{"compound": "AlNb₁₂Si₅C₆", "space_group": "P6̄2m, No. 189", "method": "MACE-MPA-0 (machine-learned potential)", "V/N [Å³ per atom]": 14.1}
{"compound": "Al₅RhRu₄", "space_group": "P4/mmm, No. 123", "method": "r2SCAN", "V/N [Å³ per atom]": 13.2}